First-principles data

r2SCAN meta-GGA predicts that monoclinic Ba2AgIn3 [Cm] (remark: the magnetic order is undecided) has a magnetic moment of 0.06 Bohr magnetons per atom.